- SiO2(101) (α-cristobalite, 4.9 single silanols/nm²), reaction O-SiH2I* + OH → O-SiHI* + H2O (hydrogen abstraction by a radical; following O-H* + SiH2I2 → O-SiH2I* + HI; the grafted Si is bonded to one O of the surface), 1.63 nm² surface cell: r2SCAN+rVV10 (remark: not checked against measurements; a lower path may exist; depends by tenths of an eV on whether the radical is hydrogen-bonded; depends on whether the radical takes a hydrogen bond; the saddle may be that of another motion) transition-state energy above the adsorbed reactants 0.22 eV, transition-state energy relative to the separated reactants -0.19 eV, reverse barrier from the adsorbed products 1.66 eV, overall ΔE‡ including the desorption step (greatest rise from any state to any that follows it) 0.55 eV
- hydrogen-terminated germanium (111) with one Ge-H bond per top-layer atom, etch step (*Ge)3GeCl + Cl2(g) → (*Ge)2GeCl2 + *GeCl (Cl2 breaking the Ge-Ge back bond), 1.25 nm² supercell: HSE06-D3(BJ)//r2SCAN+rVV10 (remark: r2SCAN+rVV10 missed its lab check on barriers; a lower path may exist) intrinsic activation barrier (referenced to the adsorbed reactants) 1.01 eV, transition-state energy relative to the separated reactants 0.73 eV, overall activation energy (maximum energy increase from any state to any subsequent state) 1.01 eV
- β-Si3N4(0001) surface with 6.0 NH2/nm² and 6.0 NH/nm², reaction N-H* + BEt3 → N-BEt2* + C2H6 (first ligand exchange), 1.50 nm² surface cell: r2SCAN+rVV10 (remark: this method missed its lab check on barriers) transition-state energy above the adsorbed reactants 1.56 eV, transition-state energy relative to the separated reactants 0.60 eV, reverse barrier from the adsorbed products 2.30 eV, overall ΔE‡ including the desorption step (greatest rise from any state to any that follows it) 1.56 eV
- a-InGaZnO4 at a surface coverage of 6.9 OH/nm², reaction O-H* + InMe2(dmp) → O-InMe(dmp)* + CH4 (first ligand exchange; dmp = 3-dimethylaminopropyl), 1.16 nm² surface cell: rev-vdW-DF2//r2SCAN+rVV10 (remark: r2SCAN+rVV10 missed its lab check on barriers; one patch of a glass that a learned potential made) transition-state energy above the adsorbed reactants 0.60 eV, transition-state energy relative to the separated reactants -0.41 eV, reverse barrier from the adsorbed products 1.76 eV, overall ΔE‡ including the desorption step (greatest rise from any state to any that follows it) 0.60 eV
- Si(110), with one H on each top Si atom, etch step (*Si)(*SiH)2Si• + HBr(g) → (*Si)(*SiH)2SiBr + H(g) (the dangling bond taking Br from HBr), 1.25 nm² cell: r2SCAN+rVV10 (remark: this method missed its lab check on barriers; a lower path may exist; no saddle was found; semilocal DFT tends to lower or remove radicals' barriers) intrinsic activation barrier (referenced to the adsorbed reactants) 0.59 eV
- otherwise H-covered Si(001)-2×1, with its top layer of Ge, reaction Ga(C2H5)2* → GaH(C2H5)* + C2H4(g) (β-hydride elimination; the group's β H atom goes to the Ga atom that bore the alkyl) at the two atoms of one dimer (Ge-Ga(C2H5)2 and Ge-H), 2.36 nm² cell: HSE06-D3(BJ)//r2SCAN+rVV10 (remark: not checked against measurements) activation energy 1.45 eV, reverse barrier from the adsorbed products 0.49 eV, overall ΔE‡ including the desorption step (greatest rise from any state to any that follows it) 1.55 eV
- hydroxylated m-HfO2(-111) with 2.3 terminal and 2.3 bridging OH per nm², reaction O-H* + SiH2(NHtBu)2 → O-SiH2(NHtBu)* + tBuNH2 (first ligand exchange), 1.31 nm² surface cell: rev-vdW-DF2//r2SCAN+rVV10 (remark: r2SCAN+rVV10 missed its lab check on barriers; a more strongly bound state lies off this path; the gas binds more strongly elsewhere, from where a barrier would be higher; the saddle may be that of another motion) activation energy, taken as the largest minimum-to-saddle rise 0.37 eV
- bare a-Al2O3, etch step (*Cl)(*O)(*OH)2AlCl2 → the surface without it + AlCl3(g) (AlCl3 leaving; once the site has reacted with 3 HCl), at the Al that starts bonded to O at 1.87, O at 1.94, O at 1.99, Cl at 2.25, Cl at 2.35 and Cl at 2.43 Å, whose 1.94 Å bond breaks, whose 1.87 Å bond breaks, whose 1.99 Å bond breaks, 1.11 nm² cell: RPBE//r2SCAN+rVV10 (remark: not checked against measurements; a higher saddle may lie on the way; it's only for a move to another site; one patch of a glass that a learned potential made; the saddle covers only part of the step; the saddle may be that of another motion) E_TS − E_intermediate 1.53 eV, ΔE‡_rev (from an intermediate) 1.06 eV, effective activation energy E_a,eff (largest rise from any state to any subsequent state, desorption included) 2.05 eV
- otherwise Cl-terminated Ge(001)-(2×1), reaction I* + H* → HI(g) (recombinative desorption) at the two atoms of one dimer (Ge-I and Sn-H), surface cell area 2.56 nm²: r2SCAN+rVV10 (remark: this method missed its lab check on barriers) activation energy 1.17 eV, reverse barrier from the adsorbed products 0.14 eV, E_a,overall incl. desorption (largest energy increase from any state to a later one) 1.84 eV